Computed values

ThIrSn (No. 189), (11-21) face by PET-MAD -> machine learning force field (MLFF) energy of nondissociative CH4 adsorption at MLFF-relaxed geometries -0.50 eV, CH4 dissociation final-state energy EFS (adjacent fragments, ML potential energies and geometries) -0.36 eV
ThNiSn (No. 62), (101) face by PET-MAD -> machine learning force field (MLFF) energy of nondissociative CH4 adsorption at MLFF-relaxed geometries -0.38 eV, CH4 dissociation final-state energy EFS (adjacent fragments, ML potential energies and geometries) -0.71 eV
MgPdPt (No. 62), (210) face by PET-MAD -> machine learning force field (MLFF) energy of nondissociative CH4 adsorption at MLFF-relaxed geometries -0.17 eV, CH4 dissociation final-state energy EFS (adjacent fragments, ML potential energies and geometries) -0.05 eV
LaIrSn (No. 189), (10-10) face by PET-MAD -> machine learning force field (MLFF) energy of nondissociative CH4 adsorption at MLFF-relaxed geometries -0.21 eV, CH4 dissociation final-state energy EFS (adjacent fragments, ML potential energies and geometries) -0.10 eV